First-principles data

underdense amorphous InGaZnO4 of density 5.24 g/cm³, O atom (neighbours Zn at 1.81 Å (which has 3 O), Ga at 1.83 Å (4 O), In at 2.10 Å (4 O); 3.99 Å from the defect) at an O vacancy holding one H (charge +1; as H on metal; the missing O was bonded to 2 In and 1 Ga; nearest metals In at 2.0 Å, Ga at 2.0 Å, In at 2.1 Å, Ga at 3.0 Å and In at 3.5 Å)
functional: LAK ΔSCF on r2SCAN geometries
remark: not checked against measurements; a learned potential made the glass; without the cell's charged background, about 0.2 eV higher per unit of positive charge
ΔEB(O 1s) with respect to the pristine-film O average: 0.80 eV